First-principles data

Task: estimate the rev-vdW-DF2 result for Re on W's site in free-standing monolayer WSe2 (2H) under 2% biaxial compression (remark: not checked against measurements).
Answer: formation energy of the neutral defect relative to bulk hcp Re and bulk bcc W 1.52 eV

Q: What does rev-vdW-DF2 give for Mo_S defect in a free-standing 2H-MoS2 monolayer (remark: not checked against measurements)?
A: The formation energy in the neutral charge state (chemical potentials from bcc Mo and α-S) is 5.35 eV, the E_form of the neutral defect, Mo-rich is 4.02 eV and the E_form of the neutral defect, S-rich is 8.03 eV.

Q: What does HSE06 hybrid DFT give for N adsorbed on free-standing single-layer 2H-WS2 (remark: the same atoms are lower as another defect; not checked against measurements)?
A: The E_f(q = 0), N2 gas reference is 4.25 eV.

Task: estimate the HSE06 hybrid DFT result for Se on Te's site in free-standing monolayer 2H-MoTe2 (remark: a lower bound, as the guest's own compounds aren't counted; not checked against measurements).
Answer: zero-charge defect formation energy, molybdenum-rich growth conditions, solid Se as reference phase -1.09 eV and zero-charge defect formation energy, tellurium-rich growth conditions, solid Se as reference phase -0.59 eV